Nb<sub>5</sub>VNi<sub>2</sub> in #115; PBEsol; bulk modulus B 199 GPa
Li<sub>6</sub>AgPdGa<sub>4</sub>Al<sub>6</sub> in #189; PBEsol; bulk modulus B 66 GPa